DFT results

hafnium dioxide in Pca21, substitutional Ce on the Hf site, each chemical potential set to the energy per atom of the pure element by r2SCAN with HSE06 band edges (remark: not checked against measurements) -> defect formation energy at mid-gap 0.95 eV, lowest-formation-energy charge state at midgap 0.00 e
low-cristobalite SiO2(101) (single-silanol coverage: 4.9 nm⁻²), band of the symmetric N-H stretch of NH2 bonded to Hf and N (one mode per cell) at the reacting site after the step O-HfCl3* + N2H4 → O-HfCl2(NHNH2)* + HCl (earlier: HfCl4 binds at O-H and loses Cl as HCl), supercell cross-section 1.6 nm² by PBEsol (remark: not checked against measurements; the product may have lower forms) -> IIR per cell (E ⊥ surface) 0.9 km/mol
F_O defect in melt-quenched amorphous InGaZnO4 (quench rate: 3 K/ps), mean value over the sites by HSE06 (relaxed in HSE06) (remark: a learned potential made the glass; not checked against measurements) -> energy of reaction of ½F2 with the oxygen vacancy of charge 0 to give a filled site of charge +1 (Fermi level at the bottom of the conduction band, negative if energetically favourable) -4.31 eV, energy of reaction of ½F2 with the oxygen vacancy of charge +2 to give a filled site of charge +1 (Fermi level at the bottom of the conduction band, negative if energetically favourable) -4.66 eV
Σ29 (520)[001] symmetric tilt grain boundary in bcc Mo by PBEsol + Landauer transport (remark: the same calculation in r2SCAN missed its lab check) -> RA 0.978 fΩ m², average reflection probability R 55.2 %, Landauer conductance per unit area 0.5645 ×10¹⁵ S/m²
Ru in Fm-3m, Rh on Ru's site at the intrinsic stacking fault on (111) by RPBE on rescaled r2SCAN geometries (VASP) (remark: not checked against measurements) -> E_seg at the site nearest the fault plane, negative for binding 0.198 eV, E_seg at the most stable site near the fault, negative for binding -0.019 eV